First-principles data

compound; symmetry; theory; remark; density of states within about 0.4 eV of the Fermi level [states/eV per atom]
La2Au3AgAl4; P-4m2; r2SCAN+SOC; -; 0.497
Ir₄Cu₃CaO₁₂; Im3̄, cubic; TM; doubtful: the average over energy may be far from the value at the Fermi level itself, and can even change the other way; 0.679